DFT results

GeSi64 in P-43m; r2SCAN; nearest neighbours (Si–Si): 2.34 Å; nearest neighbours (Ge–Si): 2.50 Å
monoclinic Na₃Mn₂ZrSe₆ in No. 12; r2SCAN; mean Bader basin volume (Na): 9.5 Å³; mean Bader basin volume (Mn): 12.1 Å³; mean Bader basin volume (Zr): 13.4 Å³; mean Bader basin volume (Se): 34.0 Å³